According to HSE06, Zn5In2Se8 [I-4m2] has a theoretical band gap of 1.91 eV.

According to HSE06, ZrTiWTe₆ [P312, trigonal] has a theoretical band gap of 0.00 eV.

At the TM level, Pb3Hg2S4Te [R3m] (at 4 GPa) shows a theoretical band gap of 0.00 eV.

At the DD-r2SCANH level, CuNbO₃ [C2/m, monoclinic] (under uniaxial strain of +4.5% in the [100] direction) shows a theoretical band gap of 2.52 eV. Experiment gives unstrained CuNbO3 (monoclinic, C2/m) a band gap of 2.0 eV.

At the r2SCAN-L level, Zr4CoPt3Ge4 [Pm] shows a theoretical band gap of 0.00 eV.

According to PBEsol+DMFT, Rh4InAl3 [P4/mmm] has a theoretical band gap of 0.00 eV.

At the HSE06 level, niobium [Pm3̄n, cubic] shows a theoretical band gap of 0.00 eV. In the lab, Nb (phase not stated) shows a band gap of 0 eV (a metal, no gap).

At the M06-SX level, Ta₂Ir [I4/mmm, tetragonal] shows a theoretical band gap of 0.00 eV.